We ran r2SCAN+D3(BJ)-ATM on Al substituting for Nb in A15 Nb3Pt (Pm-3n) (1 in 24) and found that its substitutional energy is -0.51 eV.